Simulation summary

At the HSE06 + transition-state theory with a kT/h prefactor level, an O vacancy near the interface of SiO$_2$ on a Si$_{0.75}$Ge$_{0.25}$(001) layer strained to the Si lattice (5.7 Å into the amorphous SiO2 from interface 1, total charge +1, reaction: Si-H-Si → Si-Si + H on a nearby anion) (remark: one path at one site in one model; not checked against measurements) shows a log10(k$_f$/s⁻¹) with zero-point energy correction at 125 °C of -17.5 and a log10(k$_f$/s⁻¹) with zero-point energy correction at 400 °C of -4.8.